Simulation summary

Compound; Symmetry; System; Functional; Result
cubic Al8SbAs7; No. 216; Mn interstitial defect, alloy with an ordered atomic arrangement; r2SCAN meta-GGA; "Q_Bader(Mn), q = +2 0.84 e; Q_Bader(Mn), q = +1 0.65 e; Q_Bader(Mn), q = 0 0.36 e"
MnCl2(10-14); -; top Mn atom (originally bonded to 5 Cl) carrying 2 N2H4, 1.58 nm^2 surface supercell; r²SCAN+rVV10; "atomic charge of Mn from Bader analysis 1.43 e; total Bader charge of the ligands 0.15 e; Δz of the Mn atom (positive outward) 0.43 Å; shortest Mn-surface bond distance, d_min 2.51 Å; remaining surface coordination of the Mn atom, ligands excluded 4"